{"compound": "amorphous indium zinc oxide with an atomic In:Zn ratio of 1:3", "system": "Zn atom (bonded to 4 O; 2.32 Å from the defect) at interstitial H (charge +1; as a hydroxyl; nearest metals Zn at 2.3 Å, Zn at 2.4 Å, In at 2.7 Å, Zn at 2.9 Å and Zn at 3.2 Å)", "method": "LAK on r²SCAN geometries", "remark": "such values missed their lab check; a learned potential made the glass; includes a lasting rearrangement of the glass", "⁶⁷Zn quadrupole coupling C_Q (eQV_zz/h) [MHz]": 33.1}